GGA-PBEsol predicts that the (11-20) surface of PtSeTe in P3m1 (11.8 Å film) has a work function of 5.01 eV.
GGA-PBE gives the (0001) surface of Mn3Sn in P63/mmc (8.5 Å film) a work function of 4.19 eV.